Calculated properties

Calculations on the reaction Si-C + HF → Si-F + H-C of one molecule with one Si-C bond in hydrogenated amorphous silicon carbonitride (SiCN:H) with 21% H (modelled as Si46N32C26H28) (lowest found in a search over such bonds) with r2SCAN on r2SCAN+rVV10 geometries (remark: barely checked against measurements; the glass is a bond-switching model; this glass's gap and easiest reactions may be those of defects; probably about 0.2 eV too low, to judge by coupled cluster on molecules) yield a transition-state energy (relative to the free gas and the empty glass) of 0.34 eV. With PBEsol on r2SCAN+rVV10 geometries, we obtain for Mg dopant on the Hf site at the 180° (010) domain wall in orthorhombic Pca2_1 HfO$_{2}$ (locally Pbca wall with tetragonal-mode reversal but no polar-layer shift, one q = -2 defect per 53 Å² of wall, located at (0, 0, 0) in the non-polar parent cell) (remark: not checked against measurements; uncorrected for its images' field, which can attract the wall) a binding energy to the wall (positive if they attract) of 0.039 eV and a size of its energy difference between the two domains of 0.001 eV. Calculations on Zr migration by the interstitial mechanism in β-Si3N4 (P63/m) (path: the lowest for long-range travel along one line, charge +2) with DFT-HSE06 (remark: the supercell may bias an open shell's anisotropy; not checked against measurements) yield a lowest principal value of the saddle's elastic dipole less the ground state's orientation average (positive if it expands the crystal) of -4.5 eV, a middle principal value of the saddle's elastic dipole less the ground state's orientation average (positive if it expands the crystal) of -3.2 eV and a highest principal value of the saddle's elastic dipole less the ground state's orientation average (positive if it expands the crystal) of 5.5 eV. With rev-vdW-DF2, we obtain for Si-terminated NbSi$_{2}$(10-12) with one Si atom in the surface plane replaced by Ru (Ru shifts off the site during geometry optimization) (remark: this method missed its lab check on pure metals) a substitution energy (Ru taken from solid Ru, Si returned to solid Si) of 1.91 eV and a segregation energy (from the like site 4.1 Å deep, negative if this site is favored) of 0.04 eV.